formula & symmetry & functional & bulk modulus by the RPA [GPa] \\
\hline
Sr$_2$Si$_5$N$_8$ & Pmn2$_1$, #31 & the RPA on the bulk modulus (on r2SCAN's orbitals) & 168 \\